| formula | symmetry | method | lattice constant a [angstrom] | lattice parameter c [angstrom] | mass density [g/cm^3] | mean nearest-neighbour distance [angstrom] | smallest interatomic separation [angstrom] |
|---|---|---|---|---|---|---|---|
| Ag-In-Sn compound AgInSn2 | #123 | DFT (r2SCAN) | 3.302 | 8.930 | 7.845 | 3.118 | 3.056 |